First-principles data

When CsCl-type neptunium monotelluride is calculated with r²SCAN+rVV10, the D_calc is 10.8 g/cm^3.
We ran r²SCAN+rVV10 on triclinic K11Cd2Sb5 in No. 2 and found that its distance to the convex hull is 0.0 meV per atom, its cohesive energy per atom is 2.06 eV/atom, its D_calc is 3.08 g/cm^3 and its spin-orbit-corrected formation energy per atom is -0.570 eV/atom.
We ran r²SCAN+U on tetragonal La3NpO4Cl4 in No. 99 and found that its avg. Bader vol. (La) is 19.0 Å^3, its avg. Bader vol. (Np) is 19.4 Å^3, its avg. Bader vol. (O) is 12.7 Å^3 and its avg. Bader vol. (Cl) is 26.5 Å^3.
We ran r²SCAN+rVV10 on trigonal HgSnSe in No. 156 and found that its centre of gravity of the occupied Se 4p states with respect to the Fermi energy is -3.67 eV.
We ran DFT (r2SCAN) on tetragonal Sr2CuRuO6 in No. 87 and found that its dNN(Cu–O) is 1.87 Å, its dNN(Ru–O) is 1.94 Å and its dNN(Sr–O) is 2.61 Å.
When CuSbTe in C2/m is calculated with r²SCAN+rVV10, the average Cu Bader charge is 0.15 e, the average Sb Bader charge is 0.19 e and the average Te Bader charge is -0.34 e.
We ran r²SCAN+U on trigonal Ba3Cr2PuO9 in No. 164 and found that its zz component of the Cr electric-field-gradient tensor in its principal axis system is -0.107 ×10²¹ V/m², its electric field gradient asymmetry η at the chromium nucleus is 0.00, its Cr quadrupolar coupling constant CQ (absolute value) is 0.387 MHz and its highest Cr NQR frequency is 0.194 MHz.
We ran r²SCAN + spin-orbit coupling on monoclinic C13H11Cl2N2Sb in No. 11 and found that its energy separation of the spin-split valence bands is 0.00 meV, its valence-band spin-splitting strength αv is 0.00 eV Å, its conduction band spin-splitting energy is 0.00 meV and its spin-splitting parameter α of the conduction band is 0.00 eV Å.